HSE06 ΔSCF on r²SCAN geometries predicts that an O atom (neighbours Ga at 1.84 Å (which has 4 O), In at 2.13 Å (5 O), In at 2.23 Å (5 O); 2.42 Å from the defect) at interstitial H (charge -1; as H on metal; nearest metals In at 1.9 Å, In at 2.0 Å, In at 2.4 Å, Ga at 2.7 Å and Ga at 3.2 Å) in amorphous indium gallium oxide with an atomic In:Ga ratio of 2:1 (remark: not checked against measurements; a learned potential made the glass; usually not the lowest form at this charge; without the cell's charged background, about 0.2 eV higher per unit of positive charge) has an O 1s XPS binding energy shift vs. the mean over O atoms in the defect-free film of -0.91 eV.

PBEsol ΔSCF on HSE06 geometries gives an O atom (bonded to 1 Si at 1.66 Å and 3 Ga at 2.21 to 2.27 Å; 1.0 Å into the β-Ga2O3 from the interface) in a stack of a-SiO2/(-201) β-Ga2O3 heterostructure (remark: atoms' shifts narrowly missed their lab check; one small model of the interface) a ΔBE of O 1s (reference: mean line inside β-Ga2O3) of 0.42 eV, an initial-state part of the O 1s shift (relative to the mean line inside the β-Ga2O3) of 0.21 eV and a final-state (screening) part of the O 1s shift (relative to the mean line inside the β-Ga2O3) of 0.21 eV.

HSE06 ΔSCF predicts that an O atom (bonded to 2 Si at 1.59 to 1.79 Å with an angle of 134°; 2.3 Å from the defect's centre; 4.1 Å into the amorphous SiO2 from the interface) at interstitial H (charge -1; 5.2 Å into the amorphous SiO2 from the interface) in a stack of monoclinic HfO2(001) on amorphous SiO2 (remark: atoms' shifts narrowly missed their lab check; one small model of the interface) has a XPS binding-energy shift of O 1s from the same atom's defect-free value of -2.66 eV.

LAK ΔSCF on r²SCAN geometries gives an O atom (of a hydroxyl; neighbours Zn at 2.05 Å (which has 4 O), In at 2.11 Å (4 O); H at 0.977 Å; 0.98 Å from the defect) at an O vacancy holding two H (charge +2; as one H on metal and a hydroxyl; the missing O was bonded to 4 In; nearest metals In at 1.9 Å, In at 2.2 Å, In at 2.3 Å, In at 2.3 Å and Zn at 3.5 Å) in amorphous indium zinc oxide with an atomic In:Zn ratio of 1:1 (remark: a learned potential made the glass; without the cell's charged background, about 0.2 eV higher per unit of positive charge) an O 1s XPS binding energy shift vs. the mean over O atoms in the defect-free film of 2.03 eV.

r²SCAN ΔSCF on HSE06 geometries gives an O atom (bonded to 2 Si at 1.72 to 1.74 Å and 1 Hf at 2.24 Å; at the interface) in a stack of HfO2 on Si(001) (remark: atoms' shifts narrowly missed their lab check; one small model of the interface) an O 1s BE shift (reference: mean peak position inside the amorphous HfO2 film) of 1.81 eV.

PBEsol ΔSCF on r²SCAN+rVV10 geometries predicts that an O atom (bonded to C, and to Si of the surface) of intact adsorbed CF3COOH on amorphous SiO2 after drying, with 1.4 free OH/nm² and exposed, strained Si centers (surface coverage 0.69 nm⁻²) (remark: not checked against measurements; one small patch, and a learned potential made the glass; the surface is metastable, as it has a lower form; at best metastable, as a reacted form is lower) has an O 1s core-level shift with respect to C-bound O in gaseous CF3COOH of 0.95 eV.

HSE06 ΔSCF gives an O atom (bonded to 4 Al at 1.79 to 2.06 Å; 4.5 Å from the defect's centre; 4.1 Å into the amorphous Al2O3 from the interface) at an O vacancy (charge 0; 3.1 Å into the amorphous Al2O3 from the interface) in a stack of ZrO2 on Al2O3 (both amorphous) (remark: atoms' shifts narrowly missed their lab check; one small model of the interface; includes a wider rearrangement of the stack) a XPS binding-energy shift of O 1s from the same atom's defect-free value of 0.91 eV.

PBEsol ΔSCF on HSE06 geometries predicts that an O atom (bonded to 2 Si at 1.60 to 1.68 Å with an angle of 153°; 2.5 Å from the defect's centre; 0.3 Å into the amorphous SiO2 from the interface) at a regular Si-Si bond with added H (charge -1; 1.2 Å into the Si from the interface) in a stack of N-incorporated SiO2 on Si(001) (remark: atoms' shifts narrowly missed their lab check; one small model of the interface; atoms move off their sites) has a ΔBE(O 1s) vs. the interior mean of defect-free amorphous SiO2 of -1.42 eV, an O 1s initial-state shift with respect to the average binding energy in the interior of the amorphous SiO2 without the defect of -0.37 eV and an O 1s CLS, screening part (ref. mean line inside defect-free a-SiO2) of -1.05 eV.

r²SCAN ΔSCF on HSE06 geometries predicts that an O atom (bonded to 3 Zn at 1.90 to 2.03 Å and 1 Hf at 2.42 Å; 2.6 Å from the defect's centre; 1.2 Å into the amorphous InGaZn4O7 from the interface) at an O vacancy with added NH (charge 0; 1.2 Å into the amorphous InGaZn4O7 from the interface) in a stack of amorphous HfO2 on amorphous InGaZn4O7 (remark: atoms' shifts narrowly missed their lab check; one small model of the interface) has a ΔBE(O 1s) vs. the interior mean of defect-free amorphous InGaZn4O7 of -0.08 eV.

HSE06 ΔSCF on r²SCAN geometries predicts that Al on Zr's site next to interstitial H in monoclinic ZrO2 (space group P21/c) (charge -2, atom: O with 1 Al at 1.87 Å and 3 Zr at 2.19 to 2.31 Å, 1.9 Å from the defect) (remark: such values missed their lab check) has an O 1s XPS chemical shift vs. the equivalent site in the defect-free crystal of -0.79 eV and an O 1s core-level binding energy shift relative to the average over O sites in the perfect crystal of -0.54 eV.

HSE06 ΔSCF on r²SCAN geometries gives the O–O complex (O_i–O_i) in beta-gallium sesquioxide (charge +2, on the O site with 3 Ga at 1.84 to 1.94 Å, atom: O with 2 O at 1.42 to 1.44 Å, part of the defect) (remark: such values missed their lab check) an O 1s core-level binding energy shift relative to the average over O sites in the perfect crystal of 5.94 eV.

PBEsol ΔSCF on r²SCAN geometries predicts that an O atom (bonded to 3 Al at 1.77 to 1.90 Å; 2.4 Å from the defect's centre; 4.1 Å into the amorphous Al2O3 from the electrode's outer plane) at an O vacancy (3.8 Å into the amorphous Al2O3 from the electrode's outer plane) in a stack of sandwich of non-crystalline Al2O3 between TiN(001) slabs (oxygen content raised by 5.2 atoms per nm²) (remark: atoms' shifts narrowly missed their lab check; one small model of the interface; the stack has a lower, rebuilt form) has a XPS binding-energy shift of O 1s from the same atom's defect-free value of 0.61 eV, an initial-state term of ΔEB(O 1s) relative to the same atom in the defect-free model of 0.80 eV and a final-state (screening) contribution to the O 1s binding energy shift relative to the same atom in the defect-free structure of -0.19 eV.

HSE06 ΔSCF on r²SCAN geometries gives an O atom (of a hydroxyl; neighbours In at 2.16 Å (which has 5 O), In at 2.24 Å (6 O), In at 2.30 Å (6 O); H at 1.020 Å; 1.02 Å from the defect) at interstitial H (charge +1; as a hydroxyl; nearest metals In at 2.3 Å, In at 2.6 Å, In at 2.7 Å, In at 2.7 Å and Ga at 3.0 Å) in amorphous In-Ga-Zn oxide (In:Ga:Zn = 2:2:1) (remark: a learned potential made the glass; includes a lasting rearrangement of the glass; without the cell's charged background, about 0.2 eV higher per unit of positive charge) an O 1s XPS binding energy shift vs. the mean over O atoms in the defect-free film of 1.28 eV.

HSE06 ΔSCF on r²SCAN geometries predicts that Al substituting for Ga (Al_Ga) in indium gallium zinc oxide (space group P2/m) (Ga and Zn ordered in rows, charge 0, atom: O with 1 Al at 1.80 Å, 2 Zn at 1.98 Å and 1 Ga at 2.18 Å, 1.8 Å from the defect) (remark: such values missed their lab check) has an O 1s XPS chemical shift vs. the equivalent site in the defect-free crystal of -0.09 eV and an O 1s core-level binding energy shift relative to the average over O sites in the perfect crystal of -0.03 eV.

PBEsol ΔSCF on r²SCAN+rVV10 geometries predicts that an O atom (in C4CoO4; bonded to C; O-C 1.18 Å) of reacted Co2(CO)8 (split into 2 × C4CoO4 (on Co and Si)) on adsorbate-free CoSi2(111) cut to expose an intact Si-Co-Si sandwich layer (surface coverage 0.91 nm⁻²) (remark: not checked against measurements; other products may be lower) has a core-level shift (CLS) of O 1s, after addition of the surface's pre-adsorption work function, with respect to the mean over the distinct O atoms bound to C in the free Co2(CO)8 molecule of -3.47 eV.

r²SCAN ΔSCF predicts that an O atom (neighbours Ga at 1.80 Å (which has 4 O), Ga at 1.90 Å (6 O), Zn at 1.99 Å (4 O)) in amorphous Ga-Zn oxide (Ga:Zn = 2:1) (defect-free, quenched sample 2) (remark: not checked against measurements; a learned potential made the glass) has an O 1s XPS binding energy shift vs. the mean over O atoms in the defect-free film of -0.54 eV.

LAK ΔSCF on r²SCAN geometries gives an O atom (neighbours Ga at 1.85 Å (which has 4 O), Ga at 1.87 Å (4 O), Zn at 2.09 Å (3 O); 3.16 Å from the defect) at an O vacancy (charge 0; the missing O was bonded to 1 In, 1 Ga and 2 Zn; nearest metals Zn at 1.6 Å, Ga at 1.8 Å, Zn at 1.8 Å, In at 2.9 Å and Zn at 3.4 Å) in amorphous oxide with a metal composition of In:Ga:Zn = 2:1:2 (remark: not checked against measurements; a learned potential made the glass) an O 1s XPS binding energy shift vs. the mean over O atoms in the defect-free film of 0.13 eV.

r²SCAN ΔSCF predicts that Zn substituting for La (Zn_La) in A-lanthanum sesquioxide (charge -1, atom: O with 1 Zn at 2.14 Å and 4 La at 2.32 to 3.22 Å, 2.1 Å from the defect) (remark: such values missed their lab check) has an O 1s XPS chemical shift vs. the equivalent site in the defect-free crystal of 0.01 eV, an O 1s core-level binding energy shift relative to the average over O sites in the perfect crystal of 0.15 eV, an initial-state O 1s binding-energy shift with respect to the corresponding site in the pristine crystal of -0.06 eV and a screening contribution to the O 1s binding-energy shift with respect to the corresponding site in the pristine crystal of 0.07 eV.

PBEsol ΔSCF on r²SCAN geometries predicts that interstitial Ni (Ni_i) in monoclinic hafnium(IV) oxide (space group P2_1/c) (charge +2, atom: O with 1 Ni at 1.85 Å and 3 Hf at 2.14 to 2.20 Å, 1.9 Å from the defect) (remark: such values missed their lab check) has an O 1s XPS chemical shift vs. the equivalent site in the defect-free crystal of 1.19 eV and an O 1s core-level binding energy shift relative to the average over O sites in the perfect crystal of 0.95 eV.

LAK ΔSCF on r²SCAN geometries predicts that an O atom (of a hydroxyl; neighbours In at 2.21 Å (which has 6 O), In at 2.21 Å (5 O), In at 2.21 Å (6 O); H at 0.999 Å; 1.0 Å from the defect) at interstitial H (charge +1; as a hydroxyl; nearest metals Ga at 2.4 Å, In at 2.6 Å, In at 2.6 Å, Zn at 2.7 Å and In at 2.8 Å) in amorphous oxide with a metal composition of In:Ga:Zn = 3:1:2 (remark: a learned potential made the glass; without the cell's charged background, about 0.2 eV higher per unit of positive charge) has an O 1s XPS binding energy shift vs. the mean over O atoms in the defect-free film of 1.34 eV.

HSE06 ΔSCF gives an O atom (bonded to 3 Al at 1.77 to 1.93 Å; 3.1 Å from the defect's centre; 3.2 Å into the amorphous Al2O3 from the interface) at an O vacancy with added F (charge +1; 0.9 Å into the amorphous Al2O3 from the interface) in a stack of a-Al2O3/(-201) β-Ga2O3 heterostructure (remark: atoms' shifts narrowly missed their lab check; one small model of the interface; the glass has partly ordered; includes this model's interface dipole) a core-level O 1s binding-energy shift (relative to the mean line inside the β-Ga2O3 without the defect) of 0.56 eV.

r²SCAN ΔSCF on r²SCAN+rVV10 geometries predicts that an O atom (bonded to C, and to 2 Mo of the surface) of intact adsorbed benzaldehyde on Mo(110) slab with a p(2×1) array of O adatoms in threefold-coordinated hollows (½ monolayer) (surface coverage 0.89 nm⁻²) (remark: not checked against measurements) has a core-level O 1s binding-energy shift (relative to O bonded to C in gaseous benzaldehyde, after adding the adsorbate-free surface's work function) of -1.47 eV, an initial-state part of the O 1s shift (relative to O bonded to C in gaseous benzaldehyde, after adding the adsorbate-free surface's work function) of 1.77 eV and a final-state (screening) part of the O 1s shift (relative to O bonded to C in gaseous benzaldehyde, after adding the adsorbate-free surface's work function) of -3.24 eV.

r²SCAN ΔSCF predicts that an O atom (of a hydroxyl; neighbours Zn at 1.97 Å (which has 4 O), Zn at 2.01 Å (5 O), Zn at 2.05 Å (4 O); H at 0.980 Å; 0.98 Å from the defect) at interstitial H (charge +1; as a hydroxyl; nearest metals Zn at 2.3 Å, Zn at 2.4 Å, Ga at 2.5 Å, Zn at 2.5 Å and Zn at 2.6 Å) in amorphous Ga-Zn oxide (Ga:Zn = 1:2) (remark: a learned potential made the glass; without the cell's charged background, about 0.2 eV higher per unit of positive charge) has an O 1s XPS binding energy shift vs. the mean over O atoms in the defect-free film of 1.73 eV.

HSE06 ΔSCF on r²SCAN geometries gives an O atom (neighbours In at 2.07 Å (which has 5 O), In at 2.14 Å (5 O), In at 2.18 Å (5 O), In at 2.33 Å (6 O)) in amorphous In2O3 (defect-free, quenched sample 4) (remark: not checked against measurements; a learned potential made the glass) an O 1s XPS binding energy shift vs. the mean over O atoms in the defect-free film of 0.26 eV.

r²SCAN ΔSCF gives an O atom (bonded to 1 Ti at 1.83 Å and 1 Ta at 1.86 Å with an angle of 121°; 1.8 Å into the amorphous Ta2O5 from the electrode's outer plane) in a stack of amorphous Ta2O5 between TiN(001) electrodes with 5.2 more O per nm² (remark: atoms' shifts narrowly missed their lab check; one small model of the interface; the shift's zero is unsure by a few tenths of an eV) a ΔEB(O 1s) relative to the a-Ta2O5 average taken 3–5.5 Å from the metal electrode of -0.65 eV.

PBEsol ΔSCF on HSE06 geometries gives an O atom (bonded to 1 P at 1.63 Å and 1 Si at 1.64 Å with an angle of 151°; bonded to the added P; at the Si0.75Ge0.25/SiO2 interface at the channel's lower face) at a Si dangling bond (backed by two Ge and one O) with P in place of the Si (charge 0; 0.3 Å into the Si0.75Ge0.25 from the Si0.75Ge0.25/SiO2 interface at the channel's lower face) in a stack of HfO2/SiO2/Si0.75Ge0.25(001) (channel strained to Si) (remark: atoms' shifts narrowly missed their lab check; one small model of the interface; the alloy is an ordered stand-in) an O 1s CLS vs. the average BE in the interior of the defect-free a-SiO2 layer atop the channel of -0.96 eV, an initial-state part of the O 1s shift (relative to the mean line inside the amorphous SiO2 on the channel's upper face without the defect) of 0.26 eV and a final-state (screening) part of the O 1s shift (relative to the mean line inside the amorphous SiO2 on the channel's upper face without the defect) of -1.22 eV.

HSE06 ΔSCF predicts that an O atom (bonded to 2 Si at 1.64 to 1.65 Å with an angle of 130°; 2.8 Å from the defect's centre; 0.8 Å into the amorphous SiO2 from the interface at the Si face (0001) of 4H-SiC) at a C dangling bond (backed by three C, a C on a Si site of the top layer) with added OH (charge 0; 0.2 Å into the amorphous SiO2 from the interface at the Si face (0001) of 4H-SiC) in a stack of SiO2 on the polar faces of 4H-SiC (model 4) (remark: atoms' shifts narrowly missed their lab check; one small model of the interface) has a ΔBE(O 1s) vs. the interior mean of defect-free amorphous SiO2 of -0.73 eV.

r²SCAN ΔSCF predicts that an O atom (neighbours Zn at 2.02 Å (which has 5 O), Zn at 2.13 Å (5 O), In at 2.17 Å (5 O), In at 2.19 Å (5 O); 2.45 Å from the defect) at an O vacancy (charge 0; the missing O was bonded to 2 In and 3 Zn; nearest metals Zn at 2.0 Å, In at 2.0 Å, Zn at 2.1 Å, In at 2.2 Å and Zn at 2.5 Å) in amorphous indium zinc oxide with an atomic In:Zn ratio of 1:2 (remark: not checked against measurements; a learned potential made the glass; it may ionize in a larger cell) has an O 1s XPS binding energy shift vs. the mean over O atoms in the defect-free film of -0.18 eV.

PBEsol ΔSCF on r²SCAN geometries gives Pb substituting for Zn (Pb_Zn) in wurtzite zinc monoxide (space group P6_3mc) (charge 0, atom: O with 3 Zn at 1.96 Å and 1 Pb at 2.35 Å, 2.4 Å from the defect) (remark: such values missed their lab check) an O 1s XPS chemical shift relative to the defect-free host of -0.46 eV.

LAK ΔSCF on r²SCAN geometries gives an O atom (neighbours Ga at 1.88 Å (which has 3 O), In at 2.12 Å (6 O), In at 2.17 Å (6 O); 3.1 Å from the defect) at an O vacancy (charge 0; the missing O was bonded to 1 In and 2 Ga; nearest metals Ga at 1.5 Å, Ga at 1.6 Å, In at 2.3 Å, In at 3.5 Å and Ga at 3.6 Å) in amorphous indium gallium oxide with an atomic In:Ga ratio of 1:1 (remark: not checked against measurements; a learned potential made the glass; includes a lasting rearrangement of the glass) an O 1s XPS binding energy shift vs. the mean over O atoms in the defect-free film of -0.43 eV.

r²SCAN ΔSCF on HSE06 geometries gives an O atom (bonded to 2 Si at 1.64 to 1.66 Å with an angle of 140°; 5.8 Å from the defect's centre; 1.0 Å into the amorphous SiO2 from the Si/SiO2 interface at the channel's upper face) at interstitial H (charge +1; 0.9 Å into the Si from the Si/SiO2 interface at the channel's upper face) in a stack of (001) silicon with HfO2 over an interlayer of SiO2 (remark: atoms' shifts narrowly missed their lab check; one small model of the interface) an O 1s CLS vs. the average BE in the interior of the defect-free a-SiO2 layer atop the channel of -0.44 eV.

r²SCAN ΔSCF predicts that an O atom (of a hydroxyl; neighbours Zn at 2.01 Å (which has 4 O), Zn at 2.02 Å (4 O), Zn at 2.04 Å (4 O); H at 0.979 Å; 0.98 Å from the defect) at interstitial H (charge +1; as a hydroxyl; nearest metals Zn at 2.5 Å, Zn at 2.5 Å, In at 2.7 Å, Zn at 2.7 Å and In at 3.0 Å) in amorphous oxide with a metal composition of In:Ga:Zn = 2:1:3 (remark: a learned potential made the glass; without the cell's charged background, about 0.2 eV higher per unit of positive charge) has an O 1s XPS binding energy shift vs. the mean over O atoms in the defect-free film of 2.23 eV.